DFT results

Crystal	System	Method	Remark	Excess of α over β electrons at an interatomic distance of 1.8 Å	Excess of α over β electrons at an interatomic distance of 2 Å	Excess of α over β electrons at an interatomic distance of 2.2 Å	Excess of α over β electrons at an interatomic distance of 2.4 Å
isolated Ta⁰–Tl⁰ atom pair	lowest electronic state found, spin-unrestricted	scalar-relativistic CCSD(T)	unlike r2SCAN's	0.00	0.00	0.00	4